hexagonal La2O3 (P-3m1), aluminum-vacancy pair (Al_La–V_La), -3 charge state, slightly distorted from Cs to C1 symmetry | HSE06 at r2SCAN's lattice | mean distance from Al to 4 O neighbours (for the defect's Al): 1.801 Å